| Compound | Space group | System | Theory | Electronic DOS in a window of about ±0.2 eV centered on the Fermi energy [states/eV per atom] |
|---|---|---|---|---|
| titanium molybdenum nitride Ti2MoN3 | Immm | 12 GPa | PBE | 0.454 |